Relaxed structures from a DFT study of interstitial F in a stack of amorphous HfO2 between TiN(001) electrodes

They can include metastable forms and reference structures, such as a clean host or a free molecule. Learned potentials proposed many of the starting structures, and made any amorphous part.

A periodic cell (Hf53N65O106Ti65), relaxed in HSE06:
289
Lattice="10.79 0 0 0 10.79 0 -0.3902 -0.1193 27.2244" pbc="T T T"
Ti 4.122 3.269 0.015
N 10.309 4.488 0.044
N 5.324 7.791 0.036
N 0.35 0.328 0.086
Ti 2.407 0.757 0.065
N 4.497 1.16 0.113
Ti 6.576 1.67 0.091
N 8.646 2.004 0.111
Ti 10.706 2.288 0.14
Ti 8.149 4.09 0.072
Ti 1.684 4.889 0.103
Ti 5.69 5.722 0.062
N 7.798 6.163 0.094
Ti 9.887 6.622 0.095
N 1.17 6.947 0.072
Ti 3.263 7.329 0.078
Ti 7.354 8.141 0.073
Ti 0.735 9.101 0.121
Ti 4.894 9.873 0.092
Ti 9.091 10.759 0.122
N 2.418 0.741 2.148
N 10.73 2.411 2.138
Ti 2.033 2.815 2.136
N 4.075 3.247 2.113
Ti 6.145 3.609 2.115
N 8.223 4.073 2.131
Ti 10.316 4.526 2.112
N 1.599 4.888 2.137
Ti 3.622 5.351 2.094
N 5.734 5.728 2.108
N 3.25 7.379 2.134
N 7.393 8.224 2.127
Ti 9.452 8.578 2.058
Ti 2.877 9.449 2.069
Ti 6.918 10.358 2.065
Ti 0.351 0.341 2.2
Ti 4.501 1.124 2.154
N 6.567 1.59 2.16
Ti 8.652 2.031 2.186
Ti 7.847 6.122 2.182
N 9.887 6.56 2.164
Ti 1.145 6.945 2.161
Ti 5.356 7.831 2.166
N 0.761 9.044 2.158
N 4.907 9.871 2.156
N 9.057 10.72 2.151
N 4.497 1.16 4.243
Ti 10.713 2.372 4.2
N 2.007 2.815 4.241
Ti 4.09 3.287 4.221
N 6.156 3.655 4.23
Ti 8.202 4.06 4.238
N 10.303 4.48 4.233
Ti 1.644 4.876 4.191
N 3.661 5.313 4.232
Ti 5.682 5.755 4.234
N 7.82 6.151 4.238
N 1.172 6.979 4.226
Ti 3.228 7.372 4.233
N 5.334 7.804 4.22
N 9.48 8.632 4.24
Ti 0.728 9.094 4.228
N 2.839 9.469 4.242
N 6.979 10.287 4.228
N 0.351 0.338 4.276
Ti 2.434 0.746 4.291
Ti 6.583 1.531 4.266
N 8.64 1.989 4.253
Ti 9.919 6.583 4.284
Ti 7.436 8.271 4.252
Ti 4.925 9.831 4.26
Ti 9.048 10.691 4.282
N 6.574 1.577 6.332
Ti 8.649 2.04 6.318
Ti 1.971 2.795 6.332
N 4.074 3.23 6.314
Ti 6.166 3.642 6.312
N 8.233 4.061 6.343
Ti 10.313 4.511 6.322
N 5.74 5.728 6.299
Ti 7.824 6.101 6.32
Ti 1.155 6.981 6.286
N 3.252 7.382 6.306
Ti 5.349 7.813 6.278
N 7.422 8.214 6.338
N 0.758 9.055 6.334
N 4.909 9.882 6.343
Ti 0.365 0.342 6.351
N 2.402 0.777 6.351
Ti 4.455 1.187 6.368
N -0.08 2.409 6.381
N 1.592 4.896 6.363
Ti 3.689 5.265 6.39
N 9.899 6.551 6.355
Ti 9.524 8.596 6.394
Ti 2.808 9.506 6.408
Ti 6.982 10.298 6.394
N 9.065 10.71 6.374
N 6.159 3.649 8.343
Ti 5.734 5.786 8.339
Ti 3.23 7.346 8.255
Ti 2.365 0.78 8.385
Ti 6.588 1.5 8.364
N 1.974 2.84 8.425
Ti 4.069 3.35 8.368
Ti 8.198 3.978 8.386
N 10.314 4.471 8.413
Ti 10.001 6.516 8.405
N 1.187 6.998 8.397
N 5.34 7.814 8.377
Ti 7.451 8.284 8.382
Ti 0.712 9.02 8.38
Ti 5 9.795 8.367
Ti 9.019 10.716 8.437
N 0.354 0.352 8.505
N 4.468 1.188 8.508
N 8.6 1.982 8.481
Ti -0.077 2.49 8.525
Ti 1.569 4.896 8.501
N 3.669 5.371 8.518
N 7.834 6.118 8.475
N 9.509 8.626 8.537
N 2.861 9.425 8.511
N 6.985 10.255 8.559
O 8.215 4.059 10.399
O 5.779 5.774 10.384
O 6.542 1.3 10.535
O 10.395 2.297 10.453
O 4.106 3.37 10.501
O 1.715 5.201 10.54
O 7.659 8.15 10.472
O 0.765 9.252 10.476
O 2.459 0.59 10.596
Hf 7.736 5.995 10.649
O 9.84 6.511 10.552
Hf 2.854 9.265 10.637
O 4.81 10.064 10.605
Hf 4.459 1.443 10.67
Hf 3.821 5.367 10.724
O 9.009 10.658 10.651
O 3.451 7.399 11.085
Hf 0.31 0.589 11.202
Hf 8.323 2.201 11.195
Hf 9.735 8.524 11.173
Hf 6.772 9.869 11.306
Hf 0.612 5.584 12.171
O 5.728 8.476 12.539
O 7.22 3.065 12.649
O 4.154 1.706 12.695
O 7.73 6.153 12.749
O 10.566 7.417 12.712
O 8.334 9.009 12.668
O -0.137 9.938 12.727
O 1.262 1.396 12.77
O 9.571 1.565 12.761
O 4.252 5.424 12.78
O 2.628 9.272 12.751
O 6.977 0.27 12.938
O 1.896 4.023 13.011
O 10.036 4.348 12.977
Hf 3.98 7.517 13.288
O 1.928 6.607 13.506
Hf 2.819 0.434 13.652
Hf 3.805 3.609 13.7
Hf 7.883 4.407 13.819
Hf 8.939 10.701 13.818
Hf 7.179 7.803 13.875
Hf 0.452 2.9 13.986
Hf 0.839 8.471 14.115
O 4.414 10.303 14.553
O 5.463 7.201 14.707
Hf 6.086 0.782 14.839
O 2.478 2.206 14.761
O 8.037 1.329 15.099
O 4.991 2.438 15.089
O 6.458 4.849 15.073
O 7.382 9.544 15.071
O 1.79 10.153 15.067
O 2.969 7.923 15.156
O 10.035 9.509 15.2
O 8.999 3.896 15.424
O 0.684 4.608 15.408
O 3.451 4.532 15.48
O 0.007 1.631 15.562
Hf 2.101 6.039 15.633
O 8.155 7.016 15.649
O 0.31 7.103 15.715
Hf 9.886 5.423 16.476
Hf 6.202 6.234 16.494
Hf 3.819 9.54 16.458
Hf 0.559 -0.072 16.578
O 5.516 0.104 16.644
Hf 3.48 2.591 16.604
Hf 9.03 2.256 16.759
Hf 8.351 9.032 16.777
O 9.355 0.266 17.094
O 2.759 0.713 17.077
O 4.816 7.843 17.149
O 7.25 2.332 17.552
O 10.271 3.774 17.651
O 7.626 5.152 17.748
O 2.03 6.337 17.706
O 1.96 9.234 17.712
O 4.95 5.15 17.808
O 10.169 9 17.813
O 4.829 2.363 18.028
O 2.332 3.55 17.986
O 7.183 7.641 17.959
O 10.006 6.434 18.301
O 7.493 10.165 18.27
O 4.336 9.892 18.538
Hf 5.882 0.649 18.647
Hf 0.785 7.743 18.604
Hf 6.304 3.725 18.666
Hf 3.24 5.204 18.996
Hf 2.476 0.024 19.148
O 9.554 1.845 19.129
Hf 0.631 2.884 19.137
Hf 5.399 8.12 19.106
Hf 9.52 10.553 19.144
Hf 8.231 6.408 19.441
O 3.758 7.053 19.914
O 6.656 2.073 19.96
O 0.539 9.953 20.043
O 8.676 8.476 20.118
O 4.283 0.99 20.229
O 4.597 4.152 20.234
O 6.33 6.625 20.193
O 7.5 4.403 20.276
O 1.749 1.552 20.45
O 1.942 4.313 20.366
O 1.126 7.009 20.448
O 6.033 9.556 20.485
O 10.286 3.599 20.698
O 8.432 0.357 20.759
Hf 8.45 2.519 20.791
O 2.879 9.615 20.846
O 9.32 6.156 21.217
Hf 3.422 2.7 21.497
Hf 0.396 5.254 21.546
Hf 5.752 5.229 21.706
Hf 7.949 9.453 21.66
Hf 2.747 7.584 21.784
Hf 4.639 10.405 21.808
Hf 1.146 10.63 21.918
O 9.975 10.325 22.547
O 3.377 0.976 22.643
O 4.087 6.072 22.627
O 8.523 2.152 22.746
O 4.978 3.428 22.697
O 4.316 8.585 22.711
O 6.535 6.945 22.792
O 1.641 6.214 22.862
O 2.279 3.594 22.968
O 7.122 4.589 23.033
O 1.763 9.079 23.024
O 6.431 10.328 22.956
Hf 8.469 6.162 23.056
O 8.767 8.178 23.087
O 0.738 1.407 23.157
O 10.054 4.785 23.185
Hf 9.635 1.051 23.813
Hf 5.217 7.513 24.245
Hf 2.97 5.237 24.256
Hf 5.963 3.584 24.571
Hf 1.807 2.408 24.653
O 5.145 5.532 24.997
O 3.106 7.253 25.008
Hf 9.218 8.509 25.04
Hf 2.364 9.275 24.998
Hf 6.4 10.449 25.023
O 6.146 1.622 25.139
O 3.671 3.315 25.142
O 9.265 6.428 25.061
O 4.542 9.56 25.133
O 8.564 10.548 25.074
O -0.333 2.373 25.215
Hf 9.899 4.388 25.159
O 1.241 4.548 25.205
O 6.93 8.292 25.175
O 2.141 0.516 25.273
O 7.907 3.901 25.312
O 0.349 8.953 25.279
N 5.763 3.572 27.117
N 1.647 2.66 27.172
N 3.276 5.189 27.21
N 9.047 8.546 27.186
N 2.443 9.313 27.177
N 6.573 10.222 27.193
